Q: What does RPBE give for Cu at the Σ11 (113)[1-10] symmetric tilt grain boundary in bcc Mo (1.01 solute atoms per nm²) (remark: the same calculation in r2SCAN missed its lab check)?
A: The E_seg at the most stable site (reference: most stable site in bulk Mo, negative = bound) is -0.87 eV.